DFT results

* gaseous PH(OMe), name: hydrido(methoxo)phosphorus: r2SCAN-D4//ωB97X-D3(BJ) (remark: not checked against measurements) ionisation energy (vertical) 8.28 eV, first adiabatic ionization energy 8.05 eV, VEA 0.40 eV, adiabatic EA 0.72 eV, anion VDE 0.95 eV
* gaseous AsFBr2, name: dibromofluoroarsine: PBE0-D3(BJ)//ωB97X-D3(BJ) ionisation energy (vertical) 10.37 eV
* gaseous 2-C4F8, name: (E)-octafluoro-2-butene: r2SCAN-D4//ωB97X-D3(BJ) (remark: this method's mean absolute error is over its lab check's limit) ionisation energy (vertical) 11.08 eV
* gaseous SiMe2, name: dimethylsilicon: r2SCAN-D4//ωB97X-D3(BJ) (remark: not checked against measurements) ionisation energy (vertical) 7.96 eV, first adiabatic ionization energy 7.48 eV, VEA 0.52 eV, anion VDE 0.72 eV
* gaseous InMe2(NHMe), name: dimethyl(methylamido)indium: PBE0-D3(BJ)//ωB97X-D3(BJ) (remark: not checked against measurements) ionisation energy (vertical) 7.83 eV, first adiabatic ionization energy 7.22 eV, adiabatic EA 0.23 eV, anion VDE 0.95 eV
* gaseous RhCp(C4H6), name: (butadiene)(cyclopentadienyl)rhodium: r2SCAN-D4//ωB97X-D3(BJ) (remark: not checked against measurements) ionisation energy (vertical) 7.11 eV, first adiabatic ionization energy 6.69 eV
* gaseous SnCl2(NMe2), name: dichloro(dimethylamido)tin: ωB97M-V//ωB97X-D3(BJ) (remark: not checked against measurements; spin-contaminated) ionisation energy (vertical) 8.82 eV
* gaseous SiF2(NH2)2, name: diaminodifluorosilane: CCSD(T)//ωB97X-D3(BJ) (remark: not checked against measurements) ionisation energy (vertical) 10.93 eV, first adiabatic ionization energy 9.84 eV
* gaseous InMe2(O2CH), name: (formato)dimethylindium: PBE0-D3(BJ)//ωB97X-D3(BJ) (remark: not checked against measurements) ionisation energy (vertical) 9.66 eV, first adiabatic ionization energy 8.73 eV, AEA (anion rearranges) 0.40 eV, vertical detachment energy of the rearranged anion 1.82 eV
* gaseous SiMe2(tBu), name: (tert-butyl)dimethylsilicon: ωB97M-V//ωB97X-D3(BJ) (remark: not checked against measurements) ionisation energy (vertical) 6.92 eV, first adiabatic ionization energy 5.90 eV, VEA 0.42 eV, anion VDE 1.55 eV
* gaseous Hf(OiPr)3, name: triisopropoxohafnium: B2GP-PLYP-D3(BJ)//ωB97X-D3(BJ) (remark: not checked against measurements) ionisation energy (vertical) 5.95 eV, first adiabatic ionization energy 5.62 eV, VEA 0.31 eV, adiabatic EA 0.35 eV, anion VDE 0.42 eV
* gaseous Sc(MeCp), name: (methylcyclopentadienyl)scandium: CCSD(T)//ωB97X-D3(BJ) (remark: not checked against measurements) ionisation energy (vertical) 5.50 eV, first adiabatic ionization energy 5.44 eV, VEA 0.76 eV, adiabatic EA 0.82 eV, anion VDE 0.84 eV
* gaseous CH2FCHF, name: 1,2-difluoroethyl radical: ωB97M-V//ωB97X-D3(BJ) (remark: not checked against measurements) ionisation energy (vertical) 9.41 eV, VEA 0.28 eV, adiabatic electron affinity (optimised anion fragmented but still loosely held together) 2.10 eV, anion VDE (anion is a weakly bound complex of fragments) 4.16 eV
* gaseous Ir(EtCp)(CO), name: carbonyl(ethylcyclopentadienyl)iridium: ωB97M-V//ωB97X-D3(BJ) (remark: not checked against measurements; a ground state's spin is unsure) ionisation energy (vertical) 6.93 eV, first adiabatic ionization energy 6.65 eV, VEA 1.24 eV, adiabatic EA 1.52 eV
* gaseous Ru(CO)4(CNMe), name: tetracarbonyl(methyl isocyanide)ruthenium: ωB97M-V//ωB97X-D3(BJ) (remark: not checked against measurements) ionisation energy (vertical) 7.65 eV, first adiabatic ionization energy 6.64 eV, adiabatic electron affinity (optimised anion fragmented but still loosely held together) 0.54 eV, anion VDE (anion is a weakly bound complex of fragments) 2.71 eV
* gaseous SiEt(OMe), name: ethyl(methoxo)silicon: B2GP-PLYP-D3(BJ)//ωB97X-D3(BJ) (remark: not checked against measurements) ionisation energy (vertical) 8.09 eV, first adiabatic ionization energy 7.63 eV, adiabatic EA 0.14 eV, anion VDE 0.31 eV